Relaxed structures from a DFT study of these cases:
- the reaction Zr(SCH3)* + F* + CH3SH(g) → Zr(SCH3)2* + HF(g) at a top Zr atom (originally bonded to 6 F; already out on the surface, 6.4 Å from its lattice site) on fluorinated monoclinic ZrO2(-111), with 18.0 F per nm²
- the reaction Zr(SCH3)2* + 2 F* → Zr vacancy + ZrF2(SCH3)2(g) at a top Zr atom (originally bonded to 6 F; already out on the surface, 6.4 Å from its lattice site) on fluorinated monoclinic ZrO2(-111), with 18.0 F per nm²
- the reaction Zr* + 4 F* → Zr vacancy + ZrF4(g) at a top Zr atom (originally bonded to 6 F; already out on the surface, 6.4 Å from its lattice site) on fluorinated monoclinic ZrO2(-111), with 18.0 F per nm²
- the reaction Zr* + 4 F* + 2 CH3SH(g) → Zr vacancy + ZrF2(SCH3)2(g) + 2 HF(g) at a top Zr atom (originally bonded to 6 F; already out on the surface, 6.4 Å from its lattice site) on fluorinated monoclinic ZrO2(-111), with 18.0 F per nm²
- a top Zr atom (originally bonded to 6 F; already out on the surface, 6.4 Å from its lattice site) carrying 1 SCH3 (the surface has 1 F fewer) on fluorinated monoclinic ZrO2(-111), with 18.0 F per nm²
- a top Zr atom (originally bonded to 6 F; already out on the surface, 6.4 Å from its lattice site) carrying 2 SCH3 (the surface has 2 F fewer) on fluorinated monoclinic ZrO2(-111), with 18.0 F per nm²

They can include metastable forms and reference structures, such as a clean host or a free molecule. Learned potentials proposed many of the starting structures, and made any amorphous part.

A slab (C2F46H6O48S2Zr36), relaxed in r2SCAN+rVV10 with the first 48 atoms held:
140
Lattice="11.9703 0 0 -4.9808 11.1149 0 0 0 30" pbc="T T F"
F 9.416 1.998 6.005
F 3.769 5.708 6.004
F -1.879 9.416 6
F 6.556 1.361 6.582
F 0.907 5.067 6.582
F 7.224 8.771 6.582
F 2.499 2.951 6.812
F 8.819 6.657 6.812
F 3.168 10.36 6.813
F -0.054 2.424 6.918
F 6.268 6.127 6.92
F 0.618 9.832 6.919
F 1.662 0.015 7.116
F 7.983 3.722 7.116
F 2.332 7.427 7.116
F 10.669 0.321 7.457
F 5.018 4.027 7.457
F -0.633 7.733 7.457
Zr 9.733 2.516 7.792
Zr 4.082 6.221 7.793
Zr -1.568 9.925 7.79
O 4.276 0.652 7.855
O -1.375 4.358 7.854
O 4.945 8.062 7.856
Zr 6.382 0.217 8.083
Zr 0.73 3.923 8.081
Zr 7.05 7.628 8.082
Zr 3.832 2.529 8.253
Zr -1.818 6.235 8.253
Zr 4.502 9.94 8.254
F 8.421 0.907 8.529
F 2.77 4.612 8.528
F -2.88 8.319 8.529
Zr 0.496 0.382 8.725
Zr 6.815 4.087 8.724
Zr 1.165 7.793 8.724
F 1.828 2.098 8.913
F 8.149 5.802 8.914
F 2.499 9.507 8.915
O 5.924 2.207 8.965
O 0.273 5.912 8.964
O 6.593 9.617 8.966
O -0.662 2.122 9.224
O 5.658 5.827 9.225
O 0.008 9.533 9.225
O 8.57 3.279 9.473
O 2.92 6.984 9.473
O -2.73 10.69 9.473
O 3.855 2.982 10.191
O -1.804 6.662 10.201
O 4.527 10.372 10.192
O 6.656 0.249 10.509
O 0.998 3.955 10.522
O 7.339 7.627 10.525
O 0.223 0.287 10.839
O 6.553 4 10.847
O 0.891 7.702 10.835
Zr 5.533 2.031 11.138
Zr -0.089 5.729 11.121
Zr 6.245 9.42 11.121
O 4.242 0.457 11.271
Zr -0.288 2.365 11.347
O -1.408 4.17 11.342
O 4.931 7.87 11.291
Zr 0.386 9.781 11.34
Zr 6.044 6.059 11.363
Zr 2.963 7.267 11.534
Zr -2.691 10.941 11.538
O 9.709 1.742 11.577
Zr 8.61 3.553 11.552
O 4.074 5.452 11.57
O -1.567 9.136 11.596
Zr 8.426 0.158 11.712
Zr 2.79 3.888 11.746
Zr -2.884 7.569 11.768
O 1.783 1.908 12.004
O 2.434 9.33 12.024
O 8.118 5.587 12.104
O 7.309 1.964 12.371
O 1.678 5.686 12.376
O -3.973 9.357 12.362
O 4.452 2.905 12.681
O -1.172 6.632 12.668
O 5.177 10.338 12.655
O -0.255 2.608 13.406
O 6.065 6.324 13.42
O 0.465 10.168 13.415
O 2.673 0.086 13.642
O 3.348 7.561 13.619
O 8.896 3.712 13.796
O 2.383 3.716 13.889
O -3.241 7.406 13.937
F 0.831 7.591 13.876
O 3.129 11.086 13.858
F 0.211 0.092 13.963
Zr 1.518 1.824 14.089
F 6.396 3.813 14.085
Zr 7.786 5.528 14.243
Zr 2.184 9.258 14.169
F -0.067 4.974 14.359
F 6.247 8.7 14.375
F 5.559 1.445 14.539
Zr 7.705 1.963 14.6
Zr -1.14 7.123 14.587
Zr 5.207 10.786 14.599
Zr 4.401 3.436 14.69
Zr 1.932 5.753 14.716
Zr -3.667 9.398 14.803
O 3.996 5.368 14.938
O 9.774 1.539 14.998
O -1.567 9.004 14.98
Zr 4.868 7.176 15.117
Zr -0.728 10.862 15.111
Zr -1.332 3.386 15.247
F 3.234 1.862 15.409
F -2.231 5.61 15.385
F 3.997 9.33 15.44
F 0.414 2.212 15.762
F 6.633 6.164 15.801
F 0.996 9.623 15.766
F 2.632 7.335 15.864
F 0.22 6.701 16.009
F -2.889 10.879 15.983
F 6.524 10.371 16.069
F 7.411 0.883 16.187
F 1.841 4.608 16.248
F 8.165 8.291 16.34
F 5.209 3.298 16.429
S 8.171 3.705 16.378
F 4.539 0.211 16.922
F 4.995 7.552 16.971
S -1.047 3.812 17.654
H 1.001 2.507 17.874
H 7.234 2.357 18.092
C 7.604 3.379 18.055
H 6.802 4.083 18.261
C 0.508 3.295 18.434
H 1.165 4.157 18.514
H 8.452 3.53 18.719
H 0.247 2.934 19.427

A slab (C2F46H6O48S2Zr36), relaxed in r2SCAN+rVV10 with the first 48 atoms held:
140
Lattice="11.9703 0 0 -4.9808 11.1149 0 0 0 30" pbc="T T F"
F 9.416 1.998 6.005
F 3.769 5.708 6.004
F -1.879 9.416 6
F 6.556 1.361 6.582
F 0.907 5.067 6.582
F 7.224 8.771 6.582
F 2.499 2.951 6.812
F 8.819 6.657 6.812
F 3.168 10.36 6.813
F -0.054 2.424 6.918
F 6.268 6.127 6.92
F 0.618 9.832 6.919
F 1.662 0.015 7.116
F 7.983 3.722 7.116
F 2.332 7.427 7.116
F 10.669 0.321 7.457
F 5.018 4.027 7.457
F -0.633 7.733 7.457
Zr 9.733 2.516 7.792
Zr 4.082 6.221 7.793
Zr -1.568 9.925 7.79
O 4.276 0.652 7.855
O -1.375 4.358 7.854
O 4.945 8.062 7.856
Zr 6.382 0.217 8.083
Zr 0.73 3.923 8.081
Zr 7.05 7.628 8.082
Zr 3.832 2.529 8.253
Zr -1.818 6.235 8.253
Zr 4.502 9.94 8.254
F 8.421 0.907 8.529
F 2.77 4.612 8.528
F -2.88 8.319 8.529
Zr 0.496 0.382 8.725
Zr 6.815 4.087 8.724
Zr 1.165 7.793 8.724
F 1.828 2.098 8.913
F 8.149 5.802 8.914
F 2.499 9.507 8.915
O 5.924 2.207 8.965
O 0.273 5.912 8.964
O 6.593 9.617 8.966
O -0.662 2.122 9.224
O 5.658 5.827 9.225
O 0.008 9.533 9.225
O 8.57 3.279 9.473
O 2.92 6.984 9.473
O -2.73 10.69 9.473
O 3.855 2.983 10.19
O -1.804 6.662 10.201
O 4.527 10.372 10.192
O 6.656 0.249 10.509
O 0.998 3.955 10.523
O 7.339 7.627 10.525
O 0.224 0.286 10.84
O 6.553 4.001 10.847
O 0.891 7.701 10.835
Zr 5.532 2.032 11.138
Zr -0.088 5.729 11.121
Zr 6.246 9.42 11.122
O 4.242 0.456 11.272
Zr -0.288 2.365 11.347
O -1.408 4.17 11.344
O 4.932 7.87 11.293
Zr 0.386 9.781 11.34
Zr 6.044 6.06 11.363
Zr 2.963 7.267 11.536
Zr -2.69 10.939 11.538
O 9.708 1.743 11.578
Zr 8.609 3.554 11.552
O 4.076 5.452 11.573
O -1.567 9.135 11.597
Zr 8.426 0.159 11.711
Zr 2.79 3.889 11.746
Zr -2.883 7.568 11.769
O 1.785 1.907 12.003
O 2.433 9.331 12.022
O 8.117 5.589 12.103
O 7.308 1.966 12.369
O 1.679 5.687 12.375
O -3.972 9.354 12.364
O 4.45 2.902 12.681
O -1.171 6.63 12.669
O 5.179 10.337 12.656
O -0.256 2.604 13.403
O 6.068 6.331 13.421
O 0.464 10.169 13.414
O 2.671 0.081 13.646
O 3.349 7.566 13.619
O 8.892 3.715 13.794
O 2.383 3.716 13.891
O -3.237 7.402 13.942
F 0.833 7.592 13.877
O 3.13 11.089 13.855
F 0.213 0.091 13.967
Zr 1.519 1.824 14.086
F 6.391 3.816 14.08
Zr 7.784 5.53 14.245
Zr 2.184 9.262 14.166
F -0.063 4.97 14.36
F 6.248 8.703 14.382
F 5.56 1.446 14.541
Zr 7.705 1.967 14.599
Zr -1.136 7.12 14.589
Zr 5.207 10.787 14.601
Zr 4.401 3.436 14.691
Zr 1.934 5.752 14.721
Zr -3.663 9.397 14.804
O 3.999 5.369 14.932
O 9.773 1.54 14.995
O -1.563 9 14.981
Zr 4.868 7.178 15.12
Zr -0.727 10.862 15.114
Zr -1.337 3.384 15.244
F 3.234 1.859 15.406
F -2.219 5.605 15.398
F 3.993 9.334 15.441
F 0.418 2.211 15.756
F 6.629 6.164 15.803
F 0.997 9.621 15.765
F 2.644 7.329 15.87
F 0.229 6.694 16.007
F -2.882 10.871 15.992
F 6.521 10.379 16.076
F 7.416 0.885 16.185
F 1.855 4.612 16.257
F 8.164 8.292 16.341
F 5.202 3.3 16.432
S 8.163 3.711 16.372
F 4.546 0.216 16.923
F 5.005 7.567 16.971
S -1.034 3.738 17.661
H 1.345 3.341 17.959
C 7.594 3.391 18.049
H 7.196 2.38 18.081
H 0.387 1.858 18.201
H 6.813 4.116 18.264
C 0.431 2.93 18.375
H 8.449 3.514 18.71
H 0.39 3.127 19.444

A slab (C2F46H6O48S2Zr36), relaxed in r2SCAN+rVV10 with the first 48 atoms held:
140
Lattice="11.9703 0 0 -4.9808 11.1149 0 0 0 30" pbc="T T F"
F 9.416 1.998 6.005
F 3.769 5.708 6.004
F -1.879 9.416 6
F 6.556 1.361 6.582
F 0.907 5.067 6.582
F 7.224 8.771 6.582
F 2.499 2.951 6.812
F 8.819 6.657 6.812
F 3.168 10.36 6.813
F -0.054 2.424 6.918
F 6.268 6.127 6.92
F 0.618 9.832 6.919
F 1.662 0.015 7.116
F 7.983 3.722 7.116
F 2.332 7.427 7.116
F 10.669 0.321 7.457
F 5.018 4.027 7.457
F -0.633 7.733 7.457
Zr 9.733 2.516 7.792
Zr 4.082 6.221 7.793
Zr -1.568 9.925 7.79
O 4.276 0.652 7.855
O -1.375 4.358 7.854
O 4.945 8.062 7.856
Zr 6.382 0.217 8.083
Zr 0.73 3.923 8.081
Zr 7.05 7.628 8.082
Zr 3.832 2.529 8.253
Zr -1.818 6.235 8.253
Zr 4.502 9.94 8.254
F 8.421 0.907 8.529
F 2.77 4.612 8.528
F -2.88 8.319 8.529
Zr 0.496 0.382 8.725
Zr 6.815 4.087 8.724
Zr 1.165 7.793 8.724
F 1.828 2.098 8.913
F 8.149 5.802 8.914
F 2.499 9.507 8.915
O 5.924 2.207 8.965
O 0.273 5.912 8.964
O 6.593 9.617 8.966
O -0.662 2.122 9.224
O 5.658 5.827 9.225
O 0.008 9.533 9.225
O 8.57 3.279 9.473
O 2.92 6.984 9.473
O -2.73 10.69 9.473
O 3.855 2.983 10.191
O -1.804 6.662 10.201
O 4.527 10.372 10.192
O 6.656 0.25 10.509
O 0.998 3.955 10.523
O 7.339 7.627 10.525
O 0.224 0.286 10.84
O 6.553 4.001 10.846
O 0.891 7.701 10.835
Zr 5.532 2.032 11.138
Zr -0.088 5.729 11.121
Zr 6.245 9.42 11.122
O 4.242 0.456 11.271
Zr -0.288 2.365 11.347
O -1.408 4.17 11.343
O 4.931 7.87 11.293
Zr 0.386 9.781 11.34
Zr 6.044 6.06 11.363
Zr 2.963 7.267 11.535
Zr -2.69 10.939 11.538
O 9.709 1.743 11.579
Zr 8.609 3.554 11.552
O 4.076 5.452 11.574
O -1.567 9.135 11.596
Zr 8.427 0.159 11.711
Zr 2.789 3.888 11.747
Zr -2.883 7.567 11.769
O 1.785 1.907 12.003
O 2.433 9.331 12.022
O 8.118 5.589 12.104
O 7.309 1.967 12.37
O 1.678 5.687 12.376
O -3.973 9.354 12.365
O 4.45 2.902 12.681
O -1.171 6.629 12.669
O 5.178 10.336 12.656
O -0.255 2.605 13.404
O 6.067 6.33 13.421
O 0.464 10.171 13.414
O 2.671 0.082 13.644
O 3.347 7.564 13.62
O 8.893 3.716 13.794
O 2.383 3.716 13.891
O -3.237 7.402 13.941
F 0.833 7.592 13.877
O 3.129 11.089 13.854
F 0.211 0.091 13.964
Zr 1.519 1.824 14.088
F 6.392 3.816 14.08
Zr 7.784 5.53 14.246
Zr 2.184 9.262 14.165
F -0.063 4.972 14.363
F 6.247 8.704 14.383
F 5.56 1.446 14.542
Zr 7.706 1.968 14.598
Zr -1.136 7.121 14.589
Zr 5.206 10.786 14.6
Zr 4.401 3.436 14.69
Zr 1.934 5.754 14.719
Zr -3.663 9.399 14.8
O 4 5.369 14.933
O 9.774 1.541 14.992
O -1.564 9.002 14.981
Zr 4.867 7.178 15.121
Zr -0.727 10.862 15.113
Zr -1.335 3.384 15.246
F 3.235 1.859 15.407
F -2.219 5.606 15.398
F 3.992 9.334 15.44
F 0.421 2.213 15.758
F 6.629 6.163 15.804
F 0.998 9.623 15.764
F 2.644 7.328 15.872
F 0.227 6.699 16.008
F -2.886 10.875 15.987
F 6.518 10.384 16.075
F 7.417 0.886 16.186
F 1.851 4.615 16.256
F 8.162 8.296 16.34
F 5.203 3.301 16.432
S 8.166 3.71 16.373
F 4.542 0.212 16.923
F 5.005 7.568 16.971
S -1.042 3.721 17.667
H 1.341 3.386 17.992
C 7.591 3.385 18.048
H 7.191 2.374 18.075
H 0.426 1.87 18.189
H 6.812 4.111 18.263
C 0.435 2.939 18.386
H 8.445 3.502 18.711
H 0.371 3.111 19.459

A slab (C2F46H6O48S2Zr36), relaxed in r2SCAN+rVV10 with the first 48 atoms held:
140
Lattice="11.9703 0 0 -4.9808 11.1149 0 0 0 30" pbc="T T F"
F 9.416 1.998 6.005
F 3.769 5.708 6.004
F -1.879 9.416 6
F 6.556 1.361 6.582
F 0.907 5.067 6.582
F 7.224 8.771 6.582
F 2.499 2.951 6.812
F 8.819 6.657 6.812
F 3.168 10.36 6.813
F -0.054 2.424 6.918
F 6.268 6.127 6.92
F 0.618 9.832 6.919
F 1.662 0.015 7.116
F 7.983 3.722 7.116
F 2.332 7.427 7.116
F 10.669 0.321 7.457
F 5.018 4.027 7.457
F -0.633 7.733 7.457
Zr 9.733 2.516 7.792
Zr 4.082 6.221 7.793
Zr -1.568 9.925 7.79
O 4.276 0.652 7.855
O -1.375 4.358 7.854
O 4.945 8.062 7.856
Zr 6.382 0.217 8.083
Zr 0.73 3.923 8.081
Zr 7.05 7.628 8.082
Zr 3.832 2.529 8.253
Zr -1.818 6.235 8.253
Zr 4.502 9.94 8.254
F 8.421 0.907 8.529
F 2.77 4.612 8.528
F -2.88 8.319 8.529
Zr 0.496 0.382 8.725
Zr 6.815 4.087 8.724
Zr 1.165 7.793 8.724
F 1.828 2.098 8.913
F 8.149 5.802 8.914
F 2.499 9.507 8.915
O 5.924 2.207 8.965
O 0.273 5.912 8.964
O 6.593 9.617 8.966
O -0.662 2.122 9.224
O 5.658 5.827 9.225
O 0.008 9.533 9.225
O 8.57 3.279 9.473
O 2.92 6.984 9.473
O -2.73 10.69 9.473
O 3.853 2.968 10.196
O -1.8 6.666 10.195
O 4.519 10.365 10.202
O 6.659 0.236 10.524
O 0.997 3.955 10.523
O 7.329 7.651 10.514
O 0.218 0.288 10.845
O 6.542 3.986 10.842
O 0.895 7.701 10.841
Zr 5.542 2.025 11.142
Zr -0.102 5.729 11.13
Zr 6.241 9.43 11.125
O 4.25 0.461 11.308
O -1.403 4.154 11.323
Zr 6.033 6.065 11.321
O 4.927 7.875 11.316
Zr -0.29 2.367 11.37
Zr 0.39 9.773 11.356
Zr 8.611 3.533 11.539
O 4.058 5.447 11.54
Zr 2.958 7.256 11.527
Zr -2.692 10.959 11.548
O 9.715 1.724 11.581
O -1.567 9.148 11.575
Zr 8.417 0.147 11.749
Zr 2.783 3.877 11.743
Zr -2.864 7.581 11.749
O 1.774 1.926 11.996
O 8.094 5.605 12.017
O 2.454 9.303 12.062
O 7.309 1.943 12.387
O 1.659 5.673 12.381
O -3.963 9.369 12.362
O 4.479 2.94 12.691
O -1.183 6.606 12.675
O 5.162 10.346 12.682
O 6.026 6.25 13.387
O 0.465 10.095 13.42
O -0.252 2.628 13.492
O 3.321 7.456 13.638
O 2.652 0.114 13.661
O 8.922 3.753 13.657
O 2.404 3.73 13.919
O -3.283 7.375 13.882
O 3.095 11.073 13.917
F 0.194 0.089 13.962
F 0.783 7.52 14.018
Zr 1.504 1.853 14.133
F 6.459 3.763 14.127
Zr 7.79 5.497 14.112
Zr 2.168 9.201 14.206
F 6.256 8.635 14.288
F 5.541 1.372 14.471
F -0.121 5.066 14.522
Zr 5.199 10.811 14.614
Zr 7.665 1.961 14.657
Zr 4.438 3.406 14.694
Zr 1.99 5.754 14.661
Zr -1.232 7.083 14.656
O -1.587 8.999 14.835
Zr -3.68 9.379 14.757
O 9.701 1.568 14.987
O 4.022 5.33 15.025
Zr 4.927 7.127 15.084
Zr -0.745 10.835 15.12
Zr -1.508 3.487 15.303
F 3.266 1.859 15.431
F -2.437 5.554 15.428
F 4.041 9.273 15.396
F 6.687 5.996 15.75
F 1.002 9.668 15.787
F 2.529 7.385 15.851
F 8.29 3.475 15.953
F 6.527 10.207 16.029
F -2.825 10.748 16.028
F 7.357 0.97 16.256
S 0.359 2.025 16.347
F 5.428 3.183 16.334
F 1.763 4.825 16.309
F -0.194 6.923 16.279
F 8.232 8.19 16.26
F 4.511 0.199 16.933
F 5.065 7.489 16.932
S -1.316 4.022 17.693
H 2.159 1.568 17.811
H 8.392 4.931 17.792
C 1.311 2.247 17.871
H 1.62 3.284 17.948
H -2.334 6.207 17.927
C 9.361 5.192 18.21
H 0.658 1.977 18.697
H 9.311 5.131 19.296

A slab (C2F46H6O48S2Zr36), relaxed in r2SCAN+rVV10 with the first 48 atoms held:
140
Lattice="11.9703 0 0 -4.9808 11.1149 0 0 0 30" pbc="T T F"
F 9.416 1.998 6.005
F 3.769 5.708 6.004
F -1.879 9.416 6
F 6.556 1.361 6.582
F 0.907 5.067 6.582
F 7.224 8.771 6.582
F 2.499 2.951 6.812
F 8.819 6.657 6.812
F 3.168 10.36 6.813
F -0.054 2.424 6.918
F 6.268 6.127 6.92
F 0.618 9.832 6.919
F 1.662 0.015 7.116
F 7.983 3.722 7.116
F 2.332 7.427 7.116
F 10.669 0.321 7.457
F 5.018 4.027 7.457
F -0.633 7.733 7.457
Zr 9.733 2.516 7.792
Zr 4.082 6.221 7.793
Zr -1.568 9.925 7.79
O 4.276 0.652 7.855
O -1.375 4.358 7.854
O 4.945 8.062 7.856
Zr 6.382 0.217 8.083
Zr 0.73 3.923 8.081
Zr 7.05 7.628 8.082
Zr 3.832 2.529 8.253
Zr -1.818 6.235 8.253
Zr 4.502 9.94 8.254
F 8.421 0.907 8.529
F 2.77 4.612 8.528
F -2.88 8.319 8.529
Zr 0.496 0.382 8.725
Zr 6.815 4.087 8.724
Zr 1.165 7.793 8.724
F 1.828 2.098 8.913
F 8.149 5.802 8.914
F 2.499 9.507 8.915
O 5.924 2.207 8.965
O 0.273 5.912 8.964
O 6.593 9.617 8.966
O -0.662 2.122 9.224
O 5.658 5.827 9.225
O 0.008 9.533 9.225
O 8.57 3.279 9.473
O 2.92 6.984 9.473
O -2.73 10.69 9.473
O 3.851 2.971 10.191
O -1.817 6.654 10.213
O 4.532 10.383 10.2
O 6.677 0.238 10.535
O 0.998 3.95 10.522
O 7.351 7.627 10.599
O 0.227 0.3 10.829
O 6.552 4.005 10.829
O 0.899 7.712 10.833
Zr 5.557 2.016 11.134
O 4.241 0.463 11.245
Zr -0.134 5.749 11.15
Zr 6.241 9.435 11.166
Zr -0.268 2.361 11.281
O -1.405 4.146 11.329
O 4.92 7.867 11.27
Zr 0.383 9.783 11.336
Zr 6.051 6.066 11.395
Zr 8.607 3.551 11.499
Zr 2.983 7.271 11.495
O 9.751 1.748 11.617
O 4.074 5.442 11.622
O -1.568 9.152 11.593
Zr -2.69 10.981 11.556
Zr 8.471 0.153 11.77
Zr 2.79 3.831 11.759
Zr -2.843 7.567 11.842
O 1.722 1.928 12.079
O 8.102 5.552 12.144
O 2.458 9.307 12.056
O 7.346 1.99 12.348
O 1.672 5.692 12.349
O -3.959 9.415 12.392
O 4.474 2.881 12.656
O -1.151 6.566 12.719
O 5.185 10.298 12.695
F -0.242 2.708 13.383
O 6.062 6.461 13.442
O 0.484 10.22 13.379
O 2.708 0.12 13.66
F 8.883 3.682 13.691
O 3.283 7.443 13.654
O 8.114 0.016 13.903
O 2.446 3.759 13.919
O -3.249 7.433 13.943
F 0.781 7.618 14.058
Zr 2.154 9.274 14.149
Zr 1.426 1.783 14.304
O 6.487 3.861 14.277
Zr 7.721 5.501 14.267
O 0.206 0.148 14.404
Zr 2.119 5.787 14.429
Zr 7.557 2.025 14.606
O 5.637 1.451 14.702
Zr 4.556 3.368 14.653
F 6.255 8.851 14.663
Zr -3.524 9.49 14.669
Zr 5.237 10.858 14.74
Zr -1.218 7.047 14.795
O -1.472 9.034 14.781
F 9.701 1.692 14.902
F 0.205 5.321 14.875
O 4.057 5.331 15.088
Zr -0.668 10.939 15.068
Zr 4.899 7.182 15.191
F 3.267 1.857 15.403
F -2.472 5.534 15.407
F 3.926 9.22 15.351
F 1.006 9.742 15.776
F 0.761 2.556 15.92
F 6.703 6.277 15.852
F 2.424 7.125 15.931
F -2.603 10.84 16.062
F 7.537 0.754 16.32
F -3.796 8.569 16.321
F -0.513 7.173 16.567
F 5.613 10.744 16.614
F 5.048 3.191 16.656
S 7.939 3.504 16.828
H 10.342 3.453 16.763
F 4.883 7.508 17.049
F 4.793 0.45 17.063
C 9.596 3.043 17.441
H 9.701 1.963 17.506
Zr 6.251 1.723 17.845
H 2.347 9.547 17.912
H 3.997 10.195 18.119
H 9.703 3.487 18.428
C 3.064 9.953 18.621
F 5.632 2.754 19.291
H 3.254 9.215 19.397
S 7.377 0.322 19.452

A slab (C2F46H6O48S2Zr36), relaxed in r2SCAN+rVV10 with the first 48 atoms held:
140
Lattice="11.9703 0 0 -4.9808 11.1149 0 0 0 30" pbc="T T F"
F 9.416 1.998 6.005
F 3.769 5.708 6.004
F -1.879 9.416 6
F 6.556 1.361 6.582
F 0.907 5.067 6.582
F 7.224 8.771 6.582
F 2.499 2.951 6.812
F 8.819 6.657 6.812
F 3.168 10.36 6.813
F -0.054 2.424 6.918
F 6.268 6.127 6.92
F 0.618 9.832 6.919
F 1.662 0.015 7.116
F 7.983 3.722 7.116
F 2.332 7.427 7.116
F 10.669 0.321 7.457
F 5.018 4.027 7.457
F -0.633 7.733 7.457
Zr 9.733 2.516 7.792
Zr 4.082 6.221 7.793
Zr -1.568 9.925 7.79
O 4.276 0.652 7.855
O -1.375 4.358 7.854
O 4.945 8.062 7.856
Zr 6.382 0.217 8.083
Zr 0.73 3.923 8.081
Zr 7.05 7.628 8.082
Zr 3.832 2.529 8.253
Zr -1.818 6.235 8.253
Zr 4.502 9.94 8.254
F 8.421 0.907 8.529
F 2.77 4.612 8.528
F -2.88 8.319 8.529
Zr 0.496 0.382 8.725
Zr 6.815 4.087 8.724
Zr 1.165 7.793 8.724
F 1.828 2.098 8.913
F 8.149 5.802 8.914
F 2.499 9.507 8.915
O 5.924 2.207 8.965
O 0.273 5.912 8.964
O 6.593 9.617 8.966
O -0.662 2.122 9.224
O 5.658 5.827 9.225
O 0.008 9.533 9.225
O 8.57 3.279 9.473
O 2.92 6.984 9.473
O -2.73 10.69 9.473
O 3.858 2.978 10.199
O -1.813 6.664 10.21
O 4.532 10.385 10.198
O 6.679 0.24 10.534
O 1.009 3.951 10.534
O 7.347 7.626 10.591
O 0.223 0.303 10.828
O 6.553 4.007 10.831
O 0.901 7.717 10.832
Zr 5.556 2.013 11.133
O 4.238 0.459 11.214
Zr -0.131 5.753 11.152
Zr 6.237 9.434 11.167
Zr -0.265 2.363 11.285
O -1.406 4.151 11.299
O 4.917 7.864 11.265
Zr 0.382 9.788 11.338
Zr 6.054 6.066 11.4
Zr 8.61 3.563 11.489
Zr 2.982 7.276 11.498
Zr -2.693 10.984 11.549
O 9.754 1.755 11.632
O 4.08 5.436 11.648
O -1.559 9.152 11.614
Zr 8.477 0.15 11.766
Zr 2.793 3.824 11.772
Zr -2.844 7.566 11.835
O 1.73 1.924 12.079
O 8.108 5.564 12.14
O 2.444 9.314 12.07
O 7.346 1.992 12.349
O 1.675 5.704 12.348
O -3.963 9.409 12.378
O 4.476 2.816 12.691
O -1.151 6.566 12.716
O 5.169 10.283 12.692
F -0.198 2.78 13.371
O 6.081 6.485 13.444
O 0.495 10.302 13.39
O 2.708 0.099 13.627
F 8.918 3.712 13.658
O 3.287 7.46 13.658
O 8.127 0.031 13.9
O 2.467 3.778 13.923
O -3.228 7.453 13.944
F 0.767 7.674 14.025
O 6.488 3.883 14.209
Zr 2.156 9.299 14.169
O 0.178 0.171 14.32
Zr 1.424 1.773 14.306
Zr 7.742 5.511 14.28
Zr 2.128 5.803 14.423
Zr 7.635 2.06 14.562
Zr -3.549 9.511 14.65
Zr 4.582 3.408 14.666
F 6.259 8.874 14.65
Zr 5.227 10.881 14.749
F 9.779 1.739 14.83
Zr -1.205 7.078 14.792
F 0.212 5.354 14.858
O -1.479 9.072 14.858
O 5.742 1.509 14.979
O 4.072 5.357 15.091
Zr -0.694 10.952 15.054
Zr 4.917 7.208 15.17
F 3.301 1.853 15.314
F -2.433 5.554 15.392
F 3.931 9.228 15.362
F 6.731 6.331 15.846
F 1.037 9.83 15.79
F 0.784 2.568 15.919
F 2.365 7.147 15.915
F -2.743 10.953 15.983
F 7.833 0.812 16.306
F -3.807 8.611 16.314
F -0.517 7.166 16.569
F 5.681 10.745 16.592
F 4.89 3.221 16.723
S 7.884 3.598 16.652
H 10.276 3.558 16.84
F 4.855 7.443 17.04
F 4.566 0.413 17.054
Zr 6.205 1.651 17.534
C 9.463 3.176 17.453
H 9.559 2.098 17.565
H 9.46 3.654 18.43
H 6.221 5.146 18.482
F 6.788 0.269 18.679
H 4.534 4.663 18.765
C 5.538 4.668 19.182
S 6.085 2.972 19.561
H 5.538 5.22 20.119
